Computed values

crystal & symmetry & method & result & lab value \\
\hline
Ba4BiP & P4/mmm, tetragonal & r²SCAN+rVV10 & R(450 nm) 34 %; R(550 nm) 27 %; R(633 nm) 24 %; R(650 nm) 24 % & - \\
Zr5FeBi3 & P-62m, hexagonal & DFT-r2SCAN & size of the spin moment per iron atom with spin-orbit interaction included 2.38 μB & - \\
Y4PSe3 & Cmmm, orthorhombic & DFT-r2SCAN & Bader partial charge averaged over Y sites 1.73 e; Bader partial charge averaged over P sites -2.20 e; Bader partial charge averaged over Se sites -1.58 e & - \\
Ta6Nb3Te2S3 & P2_1/m, monoclinic & DFT-r2SCAN & avg. Bader vol. (Ta) 16.8 Å³; avg. Bader vol. (Nb) 14.8 Å³; avg. Bader vol. (Te) 31.8 Å³; avg. Bader vol. (S) 19.2 Å³ & - \\
Rb3NaCe2Se6 & C2/m & r²SCAN+rVV10 & volume 31.4 Å^3/atom & - \\
TiRhPtCu & Pmmm, orthorhombic & DFT-r2SCAN & optical dielectric constant (real part, 633 nm) 21; imaginary part of the dielectric constant at a wavelength of 633 nm 51 & - \\
Sr11InP9 & Iba2 & r²SCAN+rVV10 & shear modulus G 30.7 GPa; elastic modulus 74.8 GPa; lateral contraction ratio ν 0.22; mass density 3.96 g cm⁻³; bulk modulus under hydrostatic loading 44.0 GPa; universal elastic anisotropy (AU) 0.12 & - \\
RbK2HfI8 & P2/m & r²SCAN+rVV10 & bandgap calculated with spin–orbit coupling (SOC) 0.00 eV & - \\
Pd2Sn & P6_3/mmc, hexagonal & DFT-r2SCAN & avg. Bader vol. (Pd) 17.0 Å³; avg. Bader vol. (Sn) 16.3 Å³ & - \\
K2Pu2Br7 & Cmmm & r²SCAN+rVV10 & net magnetization 1.00 μB per atom & - \\
Hf6RhIr5 & C2/m, monoclinic & DFT-r2SCAN & EFG Vzz (Rh) -10.7 ×10²¹ V/m²; Rh-site field-gradient asymmetry parameter 0.19 & - \\
C11H13NO3S & P-1, triclinic & r²SCAN+rVV10 & effective hole mass along a direction 13 degrees from the crystallographic b axis 37 m₀ & - \\
C16H11ClN2OS2 & P-1, triclinic & DFT-HSE06 & calculated E_gap 3.14 eV & - \\
TaMn4Pt & F-43m & DFT-r2SCAN & DOS at the Fermi level (SOC included) 0.85 per eV per atom; cohesion energy calculated with SO coupling 4.41 eV per atom & - \\
CuPO4 & Cc, monoclinic & DFT-HSE06 & calculated E_gap 2.14 eV & - \\
EuBr2 & P-3m1, trigonal & r²SCAN+rVV10 & ΔEf -2.27 eV per atom & EuBr2 (tetragonal, P4/n): formation enthalpy -719.6 kJ/mol (298.15 K) \\